Task: estimate the GLLB-SC result for a 2D form of ordered SnS1.5Se0.5.
Answer: m_h* (harmonic average over directions) 0.381 m_e

Task: estimate the DFT-PBEsol result for V2GaAlO8 (#8) (on the lattice of AlGaNb2O8) (remark: doubtful: two programs disagree under PBEsol).
Answer: m_h* (harmonic average over directions) 3.042 m_e

Task: estimate the mTASK result for scheelite-type VLuO4.
Answer: m_h* (harmonic average over directions) 2.476 m_e

Task: estimate the GFN1-xTB (tight binding) result for bronze-phase TiO2 (-0.5% uniaxial strain along [100]) (remark: doubtful).
Answer: m_h* (harmonic average over directions) 2.994 m_e
Measurements on unstrained TiO2 (anatase, I41/amd) find a hole mass of 0.8 m_e (298 K).

Q: What does DFT (r2SCAN) give for TaCsAs2O8 (#12) (remark: doubtful)?
A: The m_h* (harmonic average over directions) is 4.216 m_e.

Q: What does r2SCAN+D3(BJ) give for Se3Te2 (Cc)?
A: The m_h* (harmonic average over directions) is 0.850 m_e.

Task: estimate the vdW-DF-C09 result for As2SSe2 (R-3m) (remark: doubtful).
Answer: m_h* (harmonic average over directions) 0.349 m_e

Task: estimate the PBEsol+D3(BJ) result for Sr2Ca2AsBiO (#107) (+3% biaxial strain in the (110) plane) (remark: doubtful).
Answer: m_h* (harmonic average over directions) 0.255 m_e

Q: What does r2SCAN+D4 give for UCs2O2Cl4 (#12) (+0.75% biaxial strain in the (001) plane) (remark: doubtful)?
A: The m_h* (harmonic average over directions) is 6.157 m_e.

Q: What does v2-sregTM give for NaO2Br (#15) (on the lattice of NaO2Cl)?
A: The m_h* (harmonic average over directions) is 3.295 m_e.

Task: estimate the optB88-vdW result for C8H10N2 (#14) (at 6 GPa).
Answer: m_h* (harmonic average over directions) 1.326 m_e

Task: estimate the rev-vdW-DF2 result for SnGe3Se3Te (#6) (+2.25% shear strain between [010] and [100]).
Answer: m_h* (harmonic average over directions) 0.346 m_e, ΔE vs. the undeformed cell 1.443 meV atom⁻¹ and shear component of the stress tensor 0.796 GPa

Task: estimate the r2SCAN+rVV10 result for MgAlGaHfO6 (R3) (remark: doubtful).
Answer: m_h* (harmonic average over directions) 2.620 m_e

Task: estimate the DFT (r2SCAN) result for In3YLa2S6 (#12) (+0.75% biaxial strain in the (010) plane).
Answer: m_h* (harmonic average over directions) 0.371 m_e, ΔE vs. the undeformed cell 0.743 meV atom⁻¹ and average in-plane stress (tensile positive) 0.613 GPa

Q: What does rVV10 give for C10H4F3NO2S (#14) (at 4 GPa) (remark: doubtful)?
A: The m_h* (harmonic average over directions) is 4.189 m_e.

Task: estimate the SG4 result for Al4SrBaO8 (#162).
Answer: m_h* (harmonic average over directions) 2.202 m_e, modulus of rigidity (Hill average) 49.75 GPa, Hill Young's modulus E_H 128.3 GPa, c11 188.6 GPa and c12 90.41 GPa

Task: estimate the hybrid DFT (HSE06) result for NbTaRb2O6 (#44) (on the lattice of K2TaNbO6) (remark: doubtful).
Answer: m_h* (harmonic average over directions) 1.364 m_e

Q: What does DFT-PBEsol give for ZnAg2SiS2Te2 (#8) (remark: doubtful)?
A: The m_h* (harmonic average over directions) is 0.466 m_e.

Q: What does rVV10 give for C4H6N2O4 (#2) (at 3 GPa) (remark: doubtful)?
A: The m_h* (harmonic average over directions) is 3.017 m_e.

Q: What does rMS-RPBEl give for MnHgNa2Cl6 (#146) (remark: doubtful)?
A: The m_h* (harmonic average over directions) is 1.427 m_e.

Q: What does r2SCAN+D4 give for C8H6Se2 (#14) (on the lattice of C8H6S2)?
A: The m_h* (harmonic average over directions) is 2.637 m_e.

Q: What does DFT (r2SCAN) give for AuSr2LiO4 (#123)?
A: The m_h* (harmonic average over directions) is 1.340 m_e.

Task: estimate the DFT (r2SCAN) result for baddeleyite (ZrO2) (-4.5% uniaxial strain along [001], other dimensions held) (remark: doubtful).
Answer: m_h* (harmonic average over directions) 1.757 m_e

Task: estimate the r2SCAN+D3(BJ) result for thortveitite-type In2Ge2O7 (#12) (+4.5% shear strain between [001] and [010]) (remark: doubtful).
Answer: m_h* (harmonic average over directions) 1.361 m_e